When Si(111) slab with Br surface coverage of 5.2 atoms per square nanometre, built from the bare (2×2) surface with adatoms and rest atoms (1.53 nm^2 surface supercell) is calculated with r²SCAN+rVV10 (remark: a rebuilt layer, which a real surface needn't reach; from a provisional projection), the pre-modification mean ICOHP of the Si-Si back bonds that survive, at surface Si that becomes bonded to 1 added Br is -4.93 eV and the mean ICOHP per intact Si–Si back bond in the modified surface, surface Si carrying 1 added Br is -5.10 eV.